Q: What does ωB97M(2) with measured sublimation enthalpies and rev-vdW-DF2's formation energy of the solid give for the reaction Ni(CH2CHCH2)Cp(g) + 3 SiH3N(CH3)2(g) → NiSi2(s) + CpH(g) + SiH3CH2CHCH2(g) + 3 HN(CH3)2(g) + H2(g) (remark: the same calculation in ωB97M-V missed its lab check)?
A: The reaction enthalpy at 298 K is 0.20 eV.

Q: What does ωB97M(2) with measured sublimation enthalpies and rev-vdW-DF2's formation energy of the solid give for the reaction Ti(C6H6)2(g) + Si2H6(g) → TiSi2(s) + C6H6(g) + 3 C2H2(g) + 3 H2(g) (remark: the same calculation in ωB97M-V missed its lab check)?
A: The reaction enthalpy at 298 K is 4.15 eV.